Simulation summary

We ran PBEsol ΔSCF on r2SCAN+rVV10 geometries on a Cr atom (bonded to 2 O and 2 Cl) of gaseous dichlorodioxochromium (CrO2Cl2) (free molecule) (remark: functionals disagree widely; less sure for a transition metal in a compound) and found that its Cr 2p3/2 chemical shift referenced to the chromium atom bonded to 6 C in the free Cr(CO)6 molecule is 4.58 eV.

When a Cr atom (in C5CrO5; bonded to 5 C, and to 3 Ru of the surface) of reacted Cr(CO)6 (split into C5CrO5 (on Ru) and CO (on Ru)) on Ru(0001)-(2×2) with 0.25 ML of O in hcp sites (surface coverage 0.99 nm⁻²) is calculated with RPBE ΔSCF on r2SCAN+rVV10 geometries (remark: not checked against measurements; other products may be lower; less sure for a transition metal in a compound), the Cr 2p3/2 BE shift from Cr with 6 bonded C neighbors in Cr(CO)6 vapor (WF of the adsorbate-free surface added) is -2.46 eV.